Simulation summary

Compound & Symmetry & System & Theory & Result \\
\hline
Cu4 Te4 Ti1 & No. 121 & holes & HSE06+SOC & highest power factor over relaxation time (with a coefficient of at least 100 microvolt per K, 300 K) 7.9 ×10¹⁰ W/(m K² s) \\
Al1 Ga3 N4 & No. 6 & - & r2SCAN meta-GGA & elastic constant (C11) 404 GPa; elastic constant (C12) 97.5 GPa; elastic constant (C13) 97.4 GPa; elastic constant (C22) 375 GPa; elastic constant (C23) 135 GPa; elastic constant (C33) 373 GPa \\